When N substituting for S (NS) (site 2 of 3) in Ti₅S₈ (space group C2/m, monoclinic) (1-in-16 replacement) is calculated with vdW-DF-C09 (remark: doubtful: it includes the strain energy of another functional's geometry), the substitution energy is 0.44 eV.

When Ga substituting for Si (GaSi) (10-fold site) in PdCuSi₂Ge₂ (space group R3m, rhombohedral) (1-in-8 replacement) is calculated with DFT-r2SCAN, the substitution energy is -0.76 eV.

When N substituting for S (NS) (3-fold site) in Sr₂MgB₂S₆ (space group C2/m, monoclinic) (1-in-18 replacement) is calculated with DFT-PBE (remark: doubtful: it includes the strain energy of another functional's geometry), the substitution energy is 1.39 eV.

When Au substituting for Cd (AuCd) in MgCdZnO₃ (space group P2₁/m, monoclinic) (1-in-4 replacement) is calculated with DFT-r2SCAN (remark: doubtful), the substitution energy is 3.53 eV.